DFT (r2SCAN) gives the (210) surface of HfPt2 [Fm-3m] (remark: perhaps lowered by a distortion) a specific surface energy of 1.1 J/m2.

DFT (r2SCAN) gives the (110) surface of La3GaO6 [Cmc2_1] a specific surface energy of 0.9 J/m2.

DFT (r2SCAN) predicts that the (123) surface of Co2OsSi4 [I4_1/a] (spin-restricted) has a specific surface energy of 2.0 J/m2.

DFT (r2SCAN) gives the (001) surface of Hf8O15 [P1] a specific surface energy of 1.2 J/m2.

DFT (r2SCAN) gives the (110) surface of monoclinic AlNbO4 a specific surface energy of 1.0 J/m2.

DFT (r2SCAN) predicts that the (100) surface of AlCrP2O2N4 [P2_1/m] has a specific surface energy of 1.0 J/m2.

DFT (r2SCAN) predicts that the (101) surface of MgCuAs [I-4c2] (remark: may be polar) has a specific surface energy of 0.9 J/m2.

DFT (r2SCAN) predicts that the (111) surface of Nb19Ge5 [Pmmm] has a specific surface energy of 2.3 J/m2.

r²SCAN+rVV10 gives the (102) surface of CsNaY2In(O2)F9 [Amm2] a specific surface energy of 0.7 J/m2.

DFT (r2SCAN) predicts that the (11-20) surface of SrTiO3 [R-3c] has a specific surface energy of 1.2 J/m2.

DFT (r2SCAN) gives the (110) surface of HfAuSn [F-43m] a specific surface energy of 0.8 J/m2.

r²SCAN+rVV10 gives the (101) surface of TlNbI3Br2Cl [P1] (remark: may be polar) a specific surface energy of 0.2 J/m2.

DFT (r2SCAN) gives the (100) surface of GaAl3P2S3 [P2_1] a specific surface energy of 0.6 J/m2.

DFT (r2SCAN) predicts that the (211) surface of Pd2InSn [Fm-3m] has a specific surface energy of 0.7 J/m2.

r²SCAN+rVV10 predicts that the (10-1) surface of RbTlGa2Te3 [C2/m] (remark: perhaps lowered by a distortion) has a specific surface energy of 0.3 J/m2.

r²SCAN+rVV10 gives the (001) surface of AlHf3S6 [C2/m] a specific surface energy of 0.4 J/m2.

DFT (PBEsol) predicts that the (11-3) surface of Ti7Ta3C8 [Pm] has a specific surface energy of 2.2 J/m2.

r²SCAN+rVV10 gives the (311) surface of TiWO4 [C2/m] a specific surface energy of 1.6 J/m2.

DFT (r2SCAN) gives the (001) surface of Ac4IrCSeI [Pm] a specific surface energy of 0.3 J/m2.

DFT (r2SCAN) gives the (2-1-12) surface of ScAlTeO6 [P312] a specific surface energy of 1.4 J/m2.

r²SCAN+D4 predicts that the (001) surface of TiTaTe4 [P2/m] has a specific surface energy of 0.1 J/m2.

r²SCAN+rVV10 predicts that the (211) surface of Li2BaGeSe4 [I-42m] has a specific surface energy of 0.6 J/m2.

DFT (r2SCAN) gives the (10-14) surface of YScSe2 [R-3m] a specific surface energy of 0.5 J/m2.

DFT (r2SCAN) gives the (010) surface of CdZnO2 [Pna21] a specific surface energy of 1.0 J/m2.